Calculated properties

formula; case; functional; remark; result
isolated slab of 6 cation layers cleaved from bulk α-Ga2O3 (corundum, R-3c) along the (0001) plane; indices in the a, b, c = 5.0, 5.0, 13.4 Å setting, adsorbate-free; r2SCAN+rVV10; "not checked against measurements; the k-mesh can miss a band edge"; "IP (average of both sides) 7.10 eV; electron affinity χ (two-surface average) 3.59 eV; calculated energy gap (counting any surface states) 3.51 eV"
free pair of neutral gallium and niobium atoms; lowest state found, impact parameter b = 0, vs. Ecm; scalar-relativistic r2SCAN; not checked against measurements; "closest-approach distance at 1 eV 1.940 Å; closest-approach distance at 3 eV 1.822 Å; closest-approach distance at 10 eV 1.602 Å; closest-approach distance at 30 eV 1.359 Å; closest-approach distance at 100 eV 1.078 Å; closest-approach distance at 300 eV 0.833 Å"
gas-phase dissociative electron attachment e⁻ + Zr(OMe) → Zr + OCH3⁻; -; ωB97M-V//ωB97X-D3(BJ); "not checked against measurements; an atom's spin-orbit lowering may be too small"; thermochemical onset at 0 K 3.27 eV
3C-silicon carbide; Ag substitutional on Si (Ag_Si); HSE06; -; max. stable charge state q 1 e